Computed values

## 4H-SiC (P63mc), Cl on C's site next to vanadium (V, which isn't a vacancy) on Si's site, 4H polytype, charge +1, spin 3/2, on the quasi-cubic site of C and the quasi-cubic site of Si, about Cs symmetry, nucleus: C with 4 Si at 1.86 to 1.89 Å, 6.65 Å from the atom with the most spin, mean of 2 alike
r2SCAN on HSE06 geometries results
net spin on the atom (in its Voronoi cell): 0.016 electrons